{"formula": "Th5In3", "sg": "I4/mcm", "xc": "r2SCAN meta-GGA", "maximum magnetic moment on an individual atom [μ_B]": 0.29, "magnetization [T]": 0.13, "abs((N_↑ − N_↓)/(N_↑ + N_↓)) at EF [%]": 3, "energy change from FM to the most stable non-FM ordering [meV per magnetic atom]": 14}
{"formula": "O1-LiTiS2", "xc": "r2SCAN+rVV10", "remark": "the magnetic order is undecided", "maximum magnetic moment on an individual atom [μ_B]": 0.62, "magnetization [T]": 0.15, "energy change from FM to the most stable non-FM ordering [meV per magnetic atom]": 2}